First-principles data

Crystal; Symmetry; Case; Functional; Remark; EA [eV]
Ag2GeK2S4(001) slab; Fddd, orthorhombic; 5.2-Å-thick slab; GGA-PBEsol; -; 2.59
RbMoPO5Cl; P4/nmm; (100) surface, 9.7 Å film; r2SCAN meta-GGA; -; 4.33
CuRb2S4V(010) slab; Fddd, orthorhombic; 13.2-Å-thick slab; HSE06 hybrid DFT; -; 3.08
In2PAs; Pmn21; (010) surface, 17.0 Å film; r2SCAN meta-GGA; -; 4.14
Pt3Se5Te; -; 2D sheet; r2SCAN+SOC; doubtful; 4.46
CsPdTe(010) slab; C2/m, monoclinic; 6.9-Å-thick slab; DFT-LDA; -; 3.32
InGaAsSb; P2221; (110) surface, 8.6 Å film; HSE12+SOC; -; 3.54
Br2Cl4Cs2S(101) slab; I4/mmm, tetragonal; 11.9-Å-thick slab; HSE03; -; 3.69